formula & symmetry & method & result \\
\hline
PdCu$_2$Te$_4$ & Imma & DFT (r2SCAN) & field gradient Vzz (Pd) -2.62 ×10²¹ V/m²; field gradient's asymmetry (Pd) 0.30; quadrupole coupling size (Pd) 41.7 MHz; highest NQR line (Pd) 12.3 MHz \\
Ca4GaSb & Pnma & DFT (r2SCAN) & field gradient Vzz (Ga) -4.87 ×10²¹ V/m²; field gradient's asymmetry (Ga) 0.54; quadrupole coupling size (Ga) 20.1 MHz; highest NQR line (Ga) 10.5 MHz; field gradient Vzz (Sb) 6.98 ×10²¹ V/m²; field gradient's asymmetry (Sb) 0.47 \\
AgNaKPS$_4$ & I$\bar{4}$ & DFT (r2SCAN) & field gradient Vzz (K) -0.57 ×10²¹ V/m²; field gradient's asymmetry (K) 0.00; quadrupole coupling size (K) 0.834 MHz; highest NQR line (K) 0.417 MHz; field gradient Vzz (Na) 1.27 ×10²¹ V/m²; field gradient's asymmetry (Na) 0.00 \\
Ga$_4$PdNiSc$_2$ & Amm2 & DFT (r2SCAN) & field gradient Vzz (Ni) 2.57 ×10²¹ V/m²; field gradient's asymmetry (Ni) 0.58; quadrupole coupling size (Ni) 10.1 MHz; highest NQR line (Ni) 5.30 MHz; field gradient Vzz (Pd) 4.13 ×10²¹ V/m²; field gradient's asymmetry (Pd) 0.25 \\
ordered Sr$_{0.5}$Ca$_{0.5}$MgSn & P$\bar{3}$m1 & DFT (r2SCAN) & field gradient Vzz (Sr) -0.84 ×10²¹ V/m²; field gradient's asymmetry (Sr) 0.00; quadrupole coupling size (Sr) 6.21 MHz; highest NQR line (Sr) 1.03 MHz; field gradient Vzz (Ca) 0.00 ×10²¹ V/m²; field gradient Vzz (Mg) 1.88 ×10²¹ V/m² \\
SnRh$_4$ZrMg$_2$ & P4/mmm & DFT (r2SCAN) & field gradient Vzz (Zr) 1.42 ×10²¹ V/m²; field gradient's asymmetry (Zr) 0.00; quadrupole coupling size (Zr) 6.06 MHz; highest NQR line (Zr) 1.82 MHz; field gradient Vzz (Rh) -3.39 ×10²¹ V/m²; field gradient's asymmetry (Rh) 0.98 \\
Sr$_5$Ge$_2$P$_6$ & Pbam & r2SCAN+rVV10 & field gradient Vzz (Ge) -5.96 ×10²¹ V/m²; field gradient's asymmetry (Ge) 0.36; quadrupole coupling size (Ge) 28.2 MHz; highest NQR line (Ge) 4.66 MHz \\
FeW$_2$ & I4/mcm & DFT (r2SCAN) & field gradient Vzz (W) -6.88 ×10²¹ V/m²; field gradient's asymmetry (W) 0.08; field gradient Vzz (Fe) 0.65 ×10²¹ V/m²; field gradient's asymmetry (Fe) 0.00 \\